At the DFT (r2SCAN) level, Ni$_{2}$AlSi (P2$_{1}$, monoclinic) shows a net moment of 0.00 μB/atom.
According to DFT (r2SCAN), ZrPdAu (Pnma) has a net moment of 0.00 μB/atom.
According to r2SCAN+rVV10, K$_{3}$Rh$_{9}$In$_{3}$Sn$_{8}$ (Pmm2, orthorhombic) has a net moment of 0.00 μB/atom.
At the r2SCAN+rVV10 level, Sn$_{2}$GeO$_{6}$ (Pbcn, orthorhombic) shows a net moment of 0.00 μB/atom.
At the DFT (r2SCAN) level, Ti$_{2}$Ta$_{3}$Au$_{2}$ (I4/mmm, tetragonal) shows a net moment of 0.00 μB/atom.
At the DFT (r2SCAN) level, Li$_{2}$SnO$_{3}$ (C2/c, monoclinic) shows a net moment of 0.00 μB/atom.
At the r2SCAN+rVV10 level, LiAg$_{3}$Se$_{2}$ (P2$_{1}$, monoclinic) shows a net moment of 0.00 μB/atom.
At the r2SCAN+rVV10 level, Hg$_{2}$Cd$_{9}$ (P$\bar{6}$m2, hexagonal) shows a net moment of 0.00 μB/atom.
According to DFT (r2SCAN), Cu$_{2}$ZnAlSi$_{3}$AsP$_{8}$ (P$\bar{4}$, tetragonal) has a net moment of 0.00 μB/atom.
According to r2SCAN+rVV10, AlGe2Se (R-3m) has a net moment of 0.00 μB/atom.
According to DFT (r2SCAN), TiV$_{4}$HgCd$_{2}$ (P4/nmm, tetragonal) has a net moment of 0.00 μB/atom.
According to r2SCAN+rVV10, Lu$_{5}$Bi$_{3}$S$_{12}$ (P2$_{1}$/m, monoclinic) has a net moment of 0.00 μB/atom.